Simulation summary

Li3MnO4 (lithium hypomanganate) (Pmn21) by r2SCAN+U => calculated least direct gap 2.12 eV
Cu3TiO4 (P2/m) by HSE => calculated least direct gap 2.11 eV
Fr2LaAgBr6 (Fm-3m) by HSE => calculated least direct gap 4.97 eV, calculated band gap with spin-orbit coupling 4.45 eV, calculated least direct gap with spin-orbit coupling 4.87 eV
Li3SmTb2S6 (C2/m) by r²SCAN (remark: 4f levels left out) => calculated least direct gap 2.71 eV